compound & space group & system & theory & result \\
\hline
GaP (gallium(III) phosphide) & R-3m, no. 166 & +1.2% biaxial strain parallel to (0001) & MACE-MPA-0 (machine-learned potential) & energy relative to the unstrained structure 3.313 meV per atom; mean in-plane stress (negative in compression) 2.037 GPa \\
cobalt titanium oxide CoTi$_3$O$_7$ & R-3, no. 148 & - & PBE+U & largest local magnetic moment (spin contribution) 2.700 μB \\